Simulation summary

Crystal; Space group; Case; Method; low-frequency dielectric constant
monoclinic Bi1 Na2 Se1 Te3 Y1; No. 6; -; r²SCAN; 22
tetragonal ordered Sc0.5Al0.5YN2; No. 82; -; GGA-PBEsol; 12
MgGeP2; I-42d; +0.8% uniaxial strain along [001]; GGA-PBEsol; 12
rhombohedral Be1 Cs4 Sb2; No. 166; on the lattice of Cs4BeAs2; GGA-PBEsol; 8